| compound | case | theory | remark | Ir 4f7/2 core-level binding energy (CLBE, Fermi-level reference, aligned to one measured peak) [eV] | Ir 4f7/2 core-level shift with respect to the substrate line [eV] |
|---|---|---|---|---|---|
| Ir(111) with one fcc-bound O atom per four top-layer Ir atoms (2×2 periodicity) | surface Ir atom (bonded to O and 9 Ir, and to O of the adsorbate; 1.1 Å below the adsorbate-free surface's top heavy atom; one of 2 alike) beside reacted H2O2 (split into 2 × OH (on Ir)), surface concentration Γ = 0.98 nm⁻² | RPBE ΔSCF on r2SCAN+rVV10 geometries | other products may be lower | 61.09 | 0.29 |